Calculated properties

crystal; symmetry; system; theory; remark; heat of formation [eV per atom]; observed
Pd5AgZn4; P4/mmm; -; r²SCAN+rVV10; -; -0.52; -
BiYO₂I₂; P4mm, no. 99; -; rVV10; -; -2.13; -
Ca4Bi2AsPO12; Cm; -; r²SCAN+D4; doubtful: it includes the strain energy of another functional's geometry; -2.58; -
PtSn₄S₅Se₅; Cm, no. 8; 2D form, number of layers: 1; r²SCAN+D3(BJ); -; -0.43; -
TiZr₂O₆; P4₂/mnm, no. 136; -; SevenNet-l3i5+D3(BJ) (machine-learned potential); -; -3.23; -
Sb₂SeTe₂; P1̄, no. 2; 2D form, number of layers: 1; PBEsol+D3(BJ); doubtful: it includes the strain energy of another functional's geometry; -0.01; -
SrLiP; P6₃/mmc, no. 194; -; AM05; doubtful: it includes the strain energy of another functional's geometry; -1.03; -
ordered Hf₀.₅Ti₀.₅ZrNiSi₃; Cm, no. 8; -; r²SCAN; -; -0.44; -
NaHS; Pmc21; -; PET-OMAD-S (machine-learned potential); -; -0.70; NaHS (R-3m): formation enthalpy = -56.5 kcal/mol (298 K)
In5ScN6; Pmm2; -; PBEsol; -; -0.31; -
InSbSSe₂; P3m1, no. 156; 2D form, number of layers: 1; r²SCAN+D3(BJ); -; -0.46; -
SrRhCoAs2; I-4m2; -; PET-OMat-S (machine-learned potential); -; -0.67; -
Cs6KNaS4; I-42m; -; LDA; -; -1.12; -
Sn₂CaS₅; Pmmn, no. 59; 2D form, number of layers: 1; HSE06+D3(BJ); doubtful: it includes the strain energy of another functional's geometry; -0.90; -
Ga₃NiRuCo; I4/mmm, no. 139; -; PBEsol; -; -0.37; -
AlCd₂CuSe₄; I4̄, no. 82; -; PBEsol; -; -0.57; -
ordered NaMo₀.₅W₀.₅In₂F₆; I4/mmm, no. 139; -; N12; doubtful: it includes the strain energy of another functional's geometry; -1.91; -
Mo₅W₄Ta; P4/mmm, no. 123; -; r²SCAN; -; -0.06; -
tetragonal Ru2Si3; P-4c2; -; PBEsol; -; -0.65; -
MgScHfFe; P4mm; -; PBEsol; -; -0.11; -
GaAu; Pnma, no. 62; -; SG4; doubtful: it includes the strain energy of another functional's geometry; -0.25; -
Au8Sb; I4/mmm; -; rVV10; doubtful: it includes the strain energy of another functional's geometry; 0.07; -
Pd5Sn; Cmmm; -; PBEsol; -; -0.37; -
Sc5Ru4In; P4/mmm; -; PBEsol; -; -0.55; -